Computed values

Crystal	Space group	Theory	Result
RbAgF2	R-3m	SevenNet-l3i5 (machine-learned potential)	ΔH_f -1.88 eV atom⁻¹
ordered AlAs0.5Sb0.5	P3m1	TASK	average electron effective mass 0.17 mₑ